According to HSE06 on r2SCAN+rVV10 geometries, HfO$_{2}$ in the tetragonal P42/nmc phase with 12.5% titanium substitution on the cation sublattice (clamped to the polar phase's (111) plane at 0% biaxial strain, in its own lowest orientation, one quasi-random Hf28Ti4O64 cell) (remark: the same calculation in r2SCAN+rVV10 missed its lab check; the tetragonal cell is distorted, and is tetragonal only on average) has a total energy relative to the ferroelectric orthorhombic (Pca2_1) film of 13.9 meV per formula unit.

At the r2SCAN+rVV10 level, polar orthorhombic (Pca21) Hf0.5Zr0.5O2 (clamped to the polar phase's (011) plane at +2% biaxial strain, in its own lowest orientation, one quasi-random Hf16Zr16O64 cell) (remark: not checked against measurements) shows a total energy relative to the ferroelectric orthorhombic (Pca2_1) film of 0.0 meV per formula unit.

According to r2SCAN+rVV10, HfO$_{2}$ in the tetragonal P42/nmc structure with Ba replacing 6.25% of the cations, charge-balanced by vacancies on 3.12% of the O sites (clamped to the polar phase's (001) plane at +2% biaxial strain, in its own lowest orientation, one quasi-random Hf30Ba2O62 cell) (remark: this method missed its lab check; the tetragonal cell is distorted, and is tetragonal only on average) has a total energy relative to the ferroelectric orthorhombic (Pca2_1) film of 9.8 meV per formula unit.

At the r2SCAN level, Hf$_{0.5}$Zr$_{0.5}$O$_{2}$ in the tetragonal P42/nmc phase with 12.5% titanium substitution on the cation sublattice (clamped to the polar phase's (001) plane at -2% biaxial strain, in its own lowest orientation, one quasi-random Hf14Zr14Ti4O64 cell) (remark: the same calculation in r2SCAN+rVV10 missed its lab check; the tetragonal cell is distorted, and is tetragonal only on average) shows a total energy relative to the ferroelectric orthorhombic (Pca2_1) film of 7.9 meV per formula unit.

According to LDA, polar orthorhombic (Pca21) HfO$_{2}$ with La on 6.25% of the cation sites and compensating vacancies on 1.56% of the O sites (clamped to the polar phase's (111) plane at -1% biaxial strain, in its own lowest orientation, one quasi-random Hf30La2O63 cell) (remark: not checked against measurements) has a total energy relative to the ferroelectric orthorhombic (Pca2_1) film of 0.0 meV per formula unit.

According to HSE06 on r2SCAN+rVV10 geometries, antipolar orthorhombic (Pbca) ZrO2 with Al on 12.5% of the cation sites and compensating vacancies on 3.12% of the O sites (clamped to the polar phase's (001) plane at -2% biaxial strain, in its own lowest orientation, one quasi-random Zr28Al4O62 cell) (remark: not checked against measurements; the polar phase is strongly distorted) has a total energy relative to the ferroelectric orthorhombic (Pca2_1) film of 24.1 meV per formula unit.

At the HSE06 on r2SCAN+rVV10 geometries level, O-deficient, Y-doped monoclinic ZrO$_{2}$ (P21/c), 12.5% of cation sites holding Y and 3.12% of O sites empty for charge neutrality (clamped to the polar phase's (001) plane at +2% biaxial strain, in its own lowest orientation, one quasi-random Zr28Y4O62 cell) (remark: not checked against measurements; a more distorted form of the stress-free polar phase is lower) shows a total energy relative to the ferroelectric orthorhombic (Pca2_1) film of -87.5 meV per formula unit.

According to r2SCAN+rVV10, monoclinic (P21/c) Hf0.5Zr0.5O2 with Al on 6.25% of the cation sites and Ta on 6.25% of the cation sites (clamped to the polar phase's (001) plane at -2% biaxial strain, in its own lowest orientation, one quasi-random Hf14Zr14Al2Ta2O64 cell) (remark: not checked against measurements) has a total energy relative to the ferroelectric orthorhombic (Pca2_1) film of -32.9 meV per formula unit.

At the LDA level, Ce-doped antipolar orthorhombic Pbca Hf$_{0.5}$Zr$_{0.5}$O$_{2}$ with 12.5% of the cation sites occupied by Ce (clamped to the polar phase's (111) plane at +2% biaxial strain, in its own lowest orientation, one quasi-random Hf14Zr14Ce4O64 cell) (remark: not checked against measurements) shows a total energy relative to the ferroelectric orthorhombic (Pca2_1) film of 2.0 meV per formula unit.

According to r2SCAN+rVV10, monoclinic P21/c HfO$_{2}$ co-doped with Y (6.25%) and Nb (6.25%) on the cation sublattice (clamped to the polar phase's (001) plane at +2% biaxial strain, in its own lowest orientation, one quasi-random Hf28Y2Nb2O64 cell) (remark: not checked against measurements) has a total energy relative to the ferroelectric orthorhombic (Pca2_1) film of -67.3 meV per formula unit.

According to HSE06 on r2SCAN+rVV10 geometries, orthorhombic antipolar Hf$_{0.5}$Zr$_{0.5}$O$_{2}$ (space group No. 61, Pbca) containing strontium on 3.12% of its cation sites and charge-balancing oxygen vacancies on 1.56% of its O sites (clamped to the polar phase's (111) plane at -2% biaxial strain, in its own lowest orientation, one quasi-random Zr16Hf15SrO63 cell) (remark: not checked against measurements) has a total energy relative to the ferroelectric orthorhombic (Pca2_1) film of -19.9 meV per formula unit.

According to PBEsol, O-deficient, Zn-doped monoclinic ZrO$_{2}$ (P21/c), 3.12% of cation sites holding Zn and 1.56% of O sites empty for charge neutrality (clamped to the polar phase's (111) plane at +2% biaxial strain, in its own lowest orientation, one quasi-random Zr31ZnO63 cell) (remark: not checked against measurements) has a total energy relative to the ferroelectric orthorhombic (Pca2_1) film of -19.3 meV per formula unit.

At the r2SCAN level, antipolar orthorhombic (Pbca) HfO2 with Er on 6.25% of the cation sites and compensating vacancies on 1.56% of the O sites (clamped to the polar phase's (111) plane at -2% biaxial strain, in its own lowest orientation, one quasi-random Hf30Er2O63 cell) (remark: not checked against measurements) shows a total energy relative to the ferroelectric orthorhombic (Pca2_1) film of -14.7 meV per formula unit.

According to PBEsol, monoclinic (P21/c) Hf0.5Zr0.5O2 with Y on 6.25% of the cation sites and Ta on 6.25% of the cation sites (clamped to the polar phase's (001) plane at 0% biaxial strain, in its own lowest orientation, one quasi-random Hf14Zr14Y2Ta2O64 cell) (remark: not checked against measurements) has a total energy relative to the ferroelectric orthorhombic (Pca2_1) film of -44.4 meV per formula unit.

According to PBEsol, polar orthorhombic (Pca21) ZrO$_{2}$ with Mg on 6.25% of the cation sites and compensating vacancies on 3.12% of the O sites (clamped to the polar phase's (111) plane at 0% biaxial strain, in its own lowest orientation, one quasi-random Zr30Mg2O62 cell) (remark: not checked against measurements) has a total energy relative to the ferroelectric orthorhombic (Pca2_1) film of -1.2 meV per formula unit.

According to r2SCAN+rVV10, antipolar orthorhombic (Pbca) Hf0.5Zr0.5O2 with Ca on 6.25% of the cation sites and compensating vacancies on 3.12% of the O sites (clamped to the polar phase's (001) plane at 0% biaxial strain, in its own lowest orientation, one quasi-random Hf15Zr15Ca2O62 cell) (remark: not checked against measurements) has a total energy relative to the ferroelectric orthorhombic (Pca2_1) film of -16.4 meV per formula unit.

At the HSE06 on r2SCAN+rVV10 geometries level, monoclinic (P21/c) ZrO2 with In on 6.25% of the cation sites and compensating vacancies on 1.56% of the O sites (clamped to the polar phase's (111) plane at +2% biaxial strain, in its own lowest orientation, one quasi-random Zr30In2O63 cell) (remark: not checked against measurements) shows a total energy relative to the ferroelectric orthorhombic (Pca2_1) film of -11.7 meV per formula unit.

According to r2SCAN+rVV10, orthorhombic antipolar Hf$_{0.5}$Zr$_{0.5}$O$_{2}$ (space group No. 61, Pbca) containing barium on 3.12% of its cation sites and charge-balancing oxygen vacancies on 1.56% of its O sites (clamped to the polar phase's (111) plane at 0% biaxial strain, in its own lowest orientation, one quasi-random Zr16Hf15BaO63 cell) (remark: not checked against measurements) has a total energy relative to the ferroelectric orthorhombic (Pca2_1) film of -16.2 meV per formula unit.

At the r2SCAN level, polar orthorhombic (Pca21) ZrO2 (clamped to the polar phase's (011) plane at +3% biaxial strain, in its own lowest orientation) (remark: not checked against measurements) shows a total energy relative to the ferroelectric orthorhombic (Pca2_1) film of 0.0 meV per formula unit.

At the HSE06 on r2SCAN+rVV10 geometries level, polar orthorhombic (Pca21) ZrO$_{2}$ with Gd on 12.5% of the cation sites and compensating vacancies on 3.12% of the O sites (clamped to the polar phase's (111) plane at +2% biaxial strain, in its own lowest orientation, one quasi-random Zr28Gd4O62 cell) (remark: not checked against measurements; the polar phase is strongly distorted; a more distorted form of the stress-free polar phase is lower; the best-oriented polar phase is strongly distorted) shows a total energy relative to the ferroelectric orthorhombic (Pca2_1) film of 0.0 meV per formula unit.

At the r2SCAN+rVV10 level, polar orthorhombic (Pca21) ZrO$_{2}$ with La on 6.25% of the cation sites and compensating vacancies on 1.56% of the O sites (clamped to the polar phase's (001) plane at +1% biaxial strain, in its own lowest orientation, one quasi-random Zr30La2O63 cell) (remark: not checked against measurements) shows a total energy relative to the ferroelectric orthorhombic (Pca2_1) film of -5.3 meV per formula unit.

According to r2SCAN+rVV10, polar orthorhombic (Pca21) HfO$_{2}$ with Y on 6.25% of the cation sites and compensating vacancies on 1.56% of the O sites (clamped to the polar phase's (111) plane at +3% biaxial strain, in its own lowest orientation, one quasi-random Hf30Y2O63 cell) (remark: not checked against measurements) has a total energy relative to the ferroelectric orthorhombic (Pca2_1) film of 0.0 meV per formula unit.

At the r2SCAN level, centrosymmetric orthorhombic (Pbcn) HfO$_{2}$ with Lu dopants on 6.25% of the metal sites and dopant-compensating vacancies on 1.56% of the O sites (clamped to the polar phase's (001) plane at -2% biaxial strain, in its own lowest orientation, one quasi-random Hf30Lu2O63 cell) (remark: not checked against measurements) shows a total energy relative to the ferroelectric orthorhombic (Pca2_1) film of 13.6 meV per formula unit.

According to r2SCAN+rVV10, polar orthorhombic (Pca21) Hf0.5Zr0.5O2 with Sr on 6.25% of the cation sites and compensating vacancies on 3.12% of the O sites (clamped to the polar phase's (001) plane at -2% biaxial strain, in its own lowest orientation, one quasi-random Hf15Zr15Sr2O62 cell) (remark: not checked against measurements) has a total energy relative to the ferroelectric orthorhombic (Pca2_1) film of -23.7 meV per formula unit.

At the PBEsol level, polar orthorhombic (Pca21) Hf$_{0.5}$Zr$_{0.5}$O$_{2}$ with Lu on 6.25% of the cation sites and compensating vacancies on 1.56% of the O sites (clamped to the polar phase's (111) plane at 0% biaxial strain, in its own lowest orientation, one quasi-random Hf15Zr15Lu2O63 cell) (remark: not checked against measurements) shows a total energy relative to the ferroelectric orthorhombic (Pca2_1) film of 0.0 meV per formula unit.

According to r2SCAN+rVV10, monoclinic (P21/c) Hf0.5Zr0.5O2 with Sn on 6.25% of the cation sites (clamped to the polar phase's (001) plane at +2% biaxial strain, in its own lowest orientation, one quasi-random Hf15Zr15Sn2O64 cell) (remark: not checked against measurements) has a total energy relative to the ferroelectric orthorhombic (Pca2_1) film of -64.1 meV per formula unit.